Simulation summary

We ran PET-OMat-S (machine-learned potential) on Al$_{3}$CuCo$_{3}$ (space group R3m, rhombohedral) (+1.5% uniaxial strain along [0001]) and found that its E$_{strained}$ − E$_{unstrained}$ is 1.865 meV atom⁻¹ and its axial stress under uniaxial loading (tensile positive) is 3.169 GPa.
When GaAu$_{3}$Mn (space group P2$_{1}$/m, monoclinic) is calculated with HISS, the mean density of states in a window of roughly ±0.2 eV centred on E$_{F}$ is 0.215 states/eV per atom, the DOS spin polarization near E$_{F}$ is -5.63 % and the highest spin moment of any atom is 4.554 μB.
We ran DFT (r2SCAN) on Sn$_{6}$Ge$_{5}$Si (space group P3m1, trigonal) (-2.4% biaxial strain in the (0001) plane) and found that its ε$_{⊥}$ (normal to the (0001) plane) is 1.169 %.
When 4H-silicon carbide (+3% shear strain between [1-100] and [11-20]) is calculated with BLYP, the directional harmonic mean hole mass ⟨1/m$_{h}$*⟩⁻¹ is 0.709 mₑ. When unstrained SiC (4H, P63mc) is measured, the hole mass is 1 m_e (density-of-states).
When BaCuO2 (space group Cmmm) (+1.6% uniaxial strain along [010]) is calculated with hybrid DFT (HSE06), the volume is 15 Å3/atom.
When Ru$_{2}$FeNb$_{3}$Ti$_{6}$ (space group Cmmm, orthorhombic) (-3% uniaxial strain along [100]) is calculated with DFT (r2SCAN), the largest Ru–ligand distance in the first coordination shell is 2.696 Å and the mean lateral strain ε$_{lat}$ is 1.376 %.
We ran hybrid DFT (HSE06) on Tl$_{6}$Pd (space group P4/mmm, tetragonal) and found that its calculated band gap is 0.0 eV.
When Pd3Pt2Fe3 (space group R-3m) (on the lattice of Co3Pt2Fe3) is calculated with DFT (r2SCAN), the magnetic moment is 1.4 μB per atom.